DFT (PBEsol) predicts that Co4Pd3Ni [Amm2] (-1% biaxial strain in the (001) plane) has a net spin moment of 1.1 μB per atom.
DFT (PBEsol) gives MgFeF4 [Cmmm] (-2.25% uniaxial strain along [001], other dimensions held) a net spin moment of 0.7 μB per atom.